Computed values

vdW-DF2 run on Cr2Pd3Pt5 in Pm (remark: not the ground state; doubtful: it includes the strain energy of another functional's geometry) finished: energy of mixing from CrPd4 and CrPt4 in the I4/m structure = -13.96 meV/atom